DFT results

Sr₂CuInO₃S [#129]; LDA+U; directionally averaged hole effective mass (harmonic mean): 0.907 mₑ
Ge₄O₂SBr₂ [#12]; r²SCAN; directionally averaged hole effective mass (harmonic mean): 0.482 mₑ
TlZnInI₂Br₄ [#5]; r²SCAN+D3(BJ)-ATM; directionally averaged hole effective mass (harmonic mean): 0.761 mₑ
AgNaSn2I6 [R3]; GGA-PBEsol; directionally averaged hole effective mass (harmonic mean): 0.356 mₑ; G_Hill: 5.61 GPa; Hill-averaged Young's modulus: 15.44 GPa; elastic modulus C11: 25.11 GPa; elastic modulus C12: 15.68 GPa